1. Mg2Cd3S3Se2 (R3m): DFT-r2SCAN (remark: without LO-TO splitting) ω_max(Γ) 363 cm-1